| crystal | symmetry | system | method | remark | result | experiment |
|---|---|---|---|---|---|---|
| In₄GaAs₂Sb₃(010) surface | Imm2 | 8.9 Å thick layer | PBEsol | - | electron affinity 4.25 eV | - |
| MgCdZn₂Te₄ | I-4 | vanadium replacing Zn (site 1 of 2), 1 out of 8 | PBEsol | - | net spin moment of the cell 3 μB; largest spin moment on one atom 2.501 μB | - |
| Hf₃O | P6₃22 | - | r²SCAN | - | density of states within about 0.4 eV of the Fermi level 0.504 states/eV per atom | - |
| Sc7Co2S2 | Imm2 | (010) surface, 20.3 Å film | HSE06 | doubtful: it includes the strain energy of another functional's geometry | surface energy 1.90 J/m2 | - |
| ordered Ta₀.₅Nb₀.₅C(101) surface | I4₁/amd | 8.0 Å thick layer | r2SCAN+SOC | - | surface energy 2.41 J/m2 | - |
| sodium chromate | I-42m | - | PBEsol | - | energy of formation -1.94 eV/atom | Na2CrO4 (orthorhombic, Cmcm): formation enthalpy = -1329 kJ/mol (298 K) |
| TaNi₃ | P6₃/mmc | neutral Ta on the Ni site, 24-atom supercell, Ni-rich conditions | MACE-MPA-0 (machine-learned potential) | - | defect formation energy 3.22 eV | - |
| HgPb₂Br₄(110) surface | C2/m | 12.7 Å thick layer | optPBE-vdW | - | ionization energy 6.13 eV | - |
| InGa₂Te₂Se | Cm | - | r2SCAN+D3(BJ) | - | volume 30.5 Å³/atom | - |
| H2MnAsO5 | C2/c | neutral O vacancy (next to 1 As and 1 Mn), 36-atom cell | LDA | not the ground state | net spin moment of the cell 16 μB; largest spin moment on one atom 3.590 μB | - |
| trigonal lithium hexafluorozirconate | - | - | r2SCAN+D3(BJ)-ATM | - | energy of formation -3.71 eV/atom | - |
| romarchite (tin monoxide) | - | Ge replacing Sn, 1 out of 16 | AM05 | - | density of states within about 0.4 eV of the Fermi level 0.056 states/eV per atom | - |
| MgAg₂GeSe₄(100) surface | I-4 | 14.8 Å thick layer | HISS | doubtful: it includes the strain energy of another functional's geometry | surface energy 0.57 J/m2 | - |
| Y₆CoBr₁₀(001) surface | P-1 | 8.4 Å thick layer | PBEsol | - | largest spin moment on one atom 0.057 μB | - |
| hafnium germanate | P2₁2₁2 | - | r²SCAN | - | hole mass (harmonic mean over directions) 1.581 m_e | - |
| Zr3TiMoC5 | Cm | neutral B interstitial, 30-atom cell | MS-PBEl | - | density of states within about 0.4 eV of the Fermi level 0.244 states/eV per atom | - |